Within PBEsol on r²SCAN+rVV10 geometries, a free-standing (-111) film of 5 cation layers cut from monoclinic (P21/c) ZrO2 (with 4 HF taken up on each face per 44 Å² cell) (remark: not checked against measurements; sensitive to the arrangement of H) is found to have a magnitude of the difference between its faces' vacuum levels of 0.00 eV.

a free-standing (001) film of 6 cation layers cut from tetragonal (P42/nmc) HfO2 (indexed on a 3.6 × 3.6 × 5.2 Å cell, with 2 H2O taken up on each face per 25 Å² cell) was studied in r²SCAN on r²SCAN+rVV10 geometries (remark: not checked against measurements; the film left that phase as it relaxed, and what it became depends on the search; sensitive to the arrangement of H), where its magnitude of the difference between its faces' vacuum levels equals 0.82 eV.